GW (G₀W₀@r2SCAN) run on AgLiCdSiSeS₃ (space group P1, #1) finished: calculated band gap Eg = 2.8 eV
DFT-PBEsol run on Hg2Zn3S4Se (space group Cm), (010) surface, 7.9 Å film finished: electron affinity (EA) = 4.4 eV
HLE17 run on NaAlPb2O6 (space group R3), neutral Na-on-Al antisite, 40-atom cell finished: net spin magnetization integrated over the cell = 2.007 Bohr magnetons, maximum spin magnetic moment on a single atom = 0.551 Bohr magnetons
DFT-PBEsol run on KGeF₂Cl (space group P2₁/m, #11) finished: unit-cell edge length a = 5.392 Å, lattice parameter b = 5.827 Å, c = 7.095 Å, density ρ = 2.871 g/cm^3, average nearest-neighbor distance ⟨dNN⟩ = 2.139 Å, interaxial angle β in the conventional cell = 106.0 deg
hybrid DFT (HSE06) run on Co₄P₄Te₃Se (space group Pc, #7) finished: E_f = -0.3 eV atom⁻¹
DFT (r2SCAN) run on La2PdNiCu (space group P21/m), (010) surface, 6.2 Å film finished: electron work function = 3.0 eV
DFT-PBEsol run on Sc₂HfPd₃Ge₃(110) (space group Amm2, #38), 3.7 Å thick film finished: electron work function = 3.9 eV
DFT-PBEsol run on La₅Zn₂Sn (space group I4/mcm, #140), In_Zn, on 1 of 8 sublattice sites finished: DOS near EF (about ±0.4 eV) = 1.236 states/eV per atom
MACE-MPA-0 (machine-learned potential) run on CaAu₄Al₈ (space group I4/mmm, #139) finished: single-crystal elastic constant C44 = 23.64 GPa, maximum phonon frequency at Γ (simulation cell) = 362.7 1/cm, Poisson's ratio (Hill) = 0.357, longitudinal wave velocity of the polycrystalline aggregate = 4.326 km s⁻¹, transverse sound velocity vt of the polycrystalline aggregate = 2.040 km s⁻¹, elastic Debye temperature θD = 261.7 K
OFR2 run on NbTi₃O₈ (space group Pmm2, #25), neutral Nb_Ti (site 3 of 3), 24-atom supercell, elemental reference states (remark: doubtful: it includes the strain energy of another functional's geometry) finished: ΔEf = 2.2 eV
DFT-PBEsol run on Pd3Au3Ga2 (space group P-62m), (10-10) surface, 12.2 Å film finished: DOS near EF (about ±0.2 eV) = 0.416 states/eV per atom
DFT-PBEsol run on RhNi₄ (space group I4/mmm, #139) finished: transverse sound velocity vt of the polycrystalline aggregate = 3.344 km s⁻¹, elastic Debye temperature θD = 497.4 K
MACE-MPA-0 (machine-learned potential) run on HgGa4As4S (space group R3m) finished: volume per atom = 24 Å^3/atom
OFR2 run on Lu₂Sc₂InN₅ (space group C2, #5) (remark: doubtful: it includes the strain energy of another functional's geometry) finished: E_f = -1.7 eV atom⁻¹
hybrid DFT (HSE06) run on MgCd3STe3 (space group R3m), (11-20) surface, 8.9 Å film finished: calculated minimum direct band gap = 2.446 eV
DFT-PBEsol run on La2Rh5B4 (space group Fmmm) finished: E_f = -0.7 eV atom⁻¹
BEEF-vdW run on Mn₆Co₅Ni(001) (space group Immm, #71), 6.0 Å thick film finished: DOS near EF (about ±0.2 eV) = 1.095 states/eV per atom, maximum spin magnetic moment on a single atom = 3.461 Bohr magnetons
DFT (r2SCAN) run on YZr₅In₆(001) (space group Immm, #71), 13.4 Å thick film finished: electron work function = 4.0 eV
DFT (LDA) run on PdAl (space group P213) finished: DOS near EF (about ±0.4 eV) = 0.284 states/eV per atom
MACE-MPA-0 (machine-learned potential) run on SrMg2Ag2Sn2 (space group R-3m) finished: bulk modulus B = 38 GPa
revTPSS run on AgF2H (space group R-3m), (11-20) surface, 5.5 Å film finished: electron affinity (EA) = 3.6 eV
vdW-DF3-opt2 run on SrLaCuSe₃ (space group P1̄, #2), neutral Cu_Se (3-fold site), supercell of 36 atoms finished: calculated largest gap near EF = 0.874 eV, calculated energy gap between occupied and unoccupied states = 0.000 eV
DD-RSH-CAM run on Sc₃GaO₆ (space group Cmc2₁, #36), In_Ga, on 1 of 4 sublattice sites finished: calculated largest gap near EF = 6.436 eV, calculated energy gap between occupied and unoccupied states = 6.436 eV
DFT (r2SCAN) run on TaPd (space group P4/nmm, #129), Al_Ta, on 1 of 16 sublattice sites finished: DOS near EF (about ±0.4 eV) = 0.464 states/eV per atom
DFT-PBEsol run on Cd₄STe₃ (space group Pmm2, #25), Sb_Cd (next to 4 Te), on 1 of 16 sublattice sites (remark: doubtful) finished: net spin magnetization integrated over the cell = 0.250 Bohr magnetons, maximum spin magnetic moment on a single atom = 0.082 Bohr magnetons
HSE12s run on HfTiCr4 (space group F-43m), neutral Cr-on-Hf antisite, 24-atom cell finished: DOS near EF (about ±0.4 eV) = 0.459 states/eV per atom
BLYP run on SrAu₂AgZn₂ (space group P3̄m1, #164), neutral Auᵢ, 36-atom supercell, elemental reference states (remark: doubtful: it includes the strain energy of another functional's geometry) finished: ΔEf = 1.1 eV
DFT (r2SCAN) run on Sc₂HfIr₃(110) (space group P4/mmm, #123), 8.8 Å thick film finished: electron work function = 4.2 eV
vdW-DF2 run on indium(III) antimonide-IV (space group Cmcm, #63) finished: DOS near EF (about ±0.4 eV) = 0.370 states/eV per atom
r2SCAN+rVV10 run on Ni₃GeSi(112̄0) (space group P6̄m2, #187), 7.6 Å thick film finished: calculated band gap Eg = 0.0 eV
PET-OMat-S (machine-learned potential) run on Co₅Ir₇ (space group Cmmm, #65) finished: elastic Debye temperature θD = 417.9 K
r2SCAN+SOC run on La₂Ru₂GeSi (space group P4mm, #99) finished: calculated band gap Eg = 0.0 eV